DFT results

[PET-MAD-S 1.6 (machine-learned potential)] orthorhombic Mg₂CdS₂Se [Cmc2₁, No. 36]: ΔEf = -1.4 eV per atom
[SCAN+rVV10] c-In₂O₃ (remark: doubtful: it includes the strain energy of another functional's geometry): ΔEf = -1.9 eV per atom; vs experimental value: formation enthalpy -925.79 kJ/mol (cubic, 298.15 K)
[DFT-HSE06] trigonal ScPbIO₆ [P312, No. 149] (remark: doubtful: it includes the strain energy of another functional's geometry): ΔEf = -1.5 eV per atom
[DFT-PBEsol] rhombohedral Nb₂Mo₂O₁₁ [R-3m, No. 166], two-dimensional structure, 1 layer (remark: doubtful: it includes the strain energy of another functional's geometry): ΔEf = -2.2 eV per atom
[DFT (LDA)] trigonal Co₂Ni₂Cu [P-3m1, No. 164] (remark: doubtful: it includes the strain energy of another functional's geometry): ΔEf = 0.0 eV per atom
[DFT-PBEsol] wurtzite InN [P63mc] (remark: doubtful: it includes the strain energy of another functional's geometry): ΔEf = -0.1 eV per atom; vs experimental value: formation enthalpy -4.8 kcal/mol (298 K)
[DFT-r2SCAN] orthorhombic MgIn₃Ga₂O₈ [Imm2, No. 44]: ΔEf = -2.0 eV per atom
[MACE-MPA-0 (machine-learned potential)] cubic CaTl₃ [Pm-3m, No. 221]: ΔEf = -0.2 eV per atom
[DFT-HSE06] tetragonal Mg₂CdHg₅S₈ [I-42m, No. 121]: ΔEf = -0.6 eV per atom
[DFT (LDA)] rhombohedral In₅N₂PAs₂ [R3m, No. 160] (remark: doubtful: it includes the strain energy of another functional's geometry): ΔEf = 0.0 eV per atom
[SOGGA] NaMn3O6 [C2/m] (remark: doubtful: it includes the strain energy of another functional's geometry): ΔEf = -1.8 eV per atom
[DFT-PBEsol] orthorhombic La₃YBiSb₃ [Amm2, No. 38]: ΔEf = -1.2 eV per atom